Calculated properties

mixed adlayer of H2S, SH and H on sphalerite-structure ZnS(110), formed by adsorbing one molecule per top-layer Zn and dissociating a third of the molecules, gain peak (mostly the symmetric C-H stretch of CH3 bonded to Si) in the infrared difference spectrum (after less before, reacting groups only, field normal to the surface, 20 cm-1 line width) of the step S-H* + SiMe3(NMe2) → S-SiMe3* + HNMe2, cell covering 1.2 square nanometres | r2SCAN+rVV10 (remark: not checked against measurements; the product may have lower forms) | infrared intensity gained (per cell, as that of one line of the same height) 8.9 km/mol
Si0.5Ge0.5(100) bearing OH at the Si end and H at the Ge end of each dimer, zigzagging along the dimer row, gain peak (mostly the antisymmetric deformation of CH3 bonded to N; the lower in wavenumber of 2 such) in the infrared difference spectrum (after less before, reacting groups only, field normal to the surface, 20 cm-1 line width) of the step O-H* + Hf(NMe2)4 → O-Hf(NMe2)3* + HNMe2, cell covering 1.2 square nanometres | r2SCAN+rVV10 (remark: not checked against measurements; one random arrangement of the alloy; the product may have lower forms) | infrared intensity gained (per cell, as that of one line of the same height) 6.8 km/mol
Rh(111) (clean), gain peak (mostly the C-O stretch of O bonded to C and Rh) in the infrared difference spectrum (after less before, reacting groups only, field normal to the surface, 20 cm-1 line width) of the step CoCp(CO)2 → Co(C5H5)(CO)* + CO*, cell covering 1.0 square nanometres | r2SCAN+rVV10 (remark: not checked against measurements; the product may have lower forms) | infrared intensity gained (per cell, as that of one line of the same height) 16 km/mol
(101)-oriented alpha-cristobalite SiO2 with 4.9 Q3 Si-OH surface sites per nm², gain peak (mostly the symmetric C-H stretch of CH3 bonded to C) in the infrared difference spectrum (after less before, reacting groups only, field normal to the surface, 20 cm-1 line width) of the step O-SiMe3* + AlMe2(OiPr) → O-AlMe(OiPr)* + SiMe4 (earlier: SiMe3(NMe2) binds at O-H and loses NMe2 as HNMe2), cell covering 1.6 square nanometres | r2SCAN+rVV10 (remark: not checked against measurements; the product may have lower forms) | infrared intensity gained (per cell, as that of one line of the same height) 7.2 km/mol
amorphous InGaZnO4 with 6.9 OH/nm², gain peak (mostly the antisymmetric C-H stretch of CH3 bonded to Si) in the infrared difference spectrum (after less before, reacting groups only, field normal to the surface, 20 cm-1 line width) of the step O-H* + SiMe3(NMe2) → O-SiMe3* + HNMe2, cell covering 1.2 square nanometres | r2SCAN+rVV10 (remark: not checked against measurements; one small patch, and a learned potential made the glass; the product may have lower forms) | infrared intensity gained (per cell, as that of one line of the same height) 9.5 km/mol
hydroxylated α-Al2O3(0001), with 15.3 bridging OH per nm², gain peak (mostly the O-H stretch of hydrogen-bonded OH bonded to two Al; the lower in wavenumber of 2 such) in the infrared difference spectrum (after less before, reacting groups only, field normal to the surface, 20 cm-1 line width) of the step O-H* + (O)2MoF4* → (O)3MoF3* + HF (earlier: MoF6 binds at O-H and loses F as HF, then the grafted group loses F as HF to another O-H), 1.4 nm² cell | r2SCAN+rVV10 (remark: not checked against measurements; the product may have lower forms) | infrared intensity gained (per cell, as that of one line of the same height) 64 km/mol
(2×1)-reconstructed Si(100) surface with each dimer capped by one OH and one H and all OH on the same side of the row, gain peak (mostly the antisymmetric deformation of CH3 bonded to N) in the infrared difference spectrum (after less before, reacting groups only, field normal to the surface, 20 cm-1 line width) of the step O-H* + Hf(NEtMe)4 → O-Hf(NEtMe)3* + HNEtMe, cell covering 1.2 square nanometres | r2SCAN+rVV10 (remark: not checked against measurements; the product may have lower forms) | infrared intensity gained (per cell, as that of one line of the same height) 7.3 km/mol
β-Si3N4(0001) functionalized with NH2 at 6.0/nm² and NH at 6.0/nm², gain peak (mostly the Mo-N stretch of N bonded to Mo and Si) in the infrared difference spectrum (after less before, reacting groups only, field normal to the surface, 20 cm-1 line width) of the step N-H* + MoF6 → N-MoF5* + HF, cell covering 1.5 square nanometres | r2SCAN+rVV10 (remark: not checked against measurements; other bonds also changed, which the equation doesn't show; the product may have lower forms) | infrared intensity gained (per cell, as that of one line of the same height) 200 km/mol
Mo(110) (clean), gain peak (mostly the symmetric stretch of H bonded to Mo and Si) in the infrared difference spectrum (after less before, reacting groups only, field normal to the surface, 20 cm-1 line width) of the step SiH2Cl2 → SiH2Cl* + Cl*, cell covering 1.1 square nanometres | r2SCAN+rVV10 (remark: not checked against measurements; the product may have lower forms) | infrared intensity gained (per cell, as that of one line of the same height) 31 km/mol